Computed values

CaS2O7 (C2) | r2SCAN | theoretical direct band gap: 6.55 eV
monoclinic YBiBr₆ (C2/m, #12) | HSE06 | theoretical direct band gap: 3.73 eV
Cs4TeCl2 (P4/mmm) | HSE06 | theoretical direct band gap: 2.65 eV
cubic LaGaGe (P2₁3, #198) | r2SCAN | theoretical direct band gap: 0.23 eV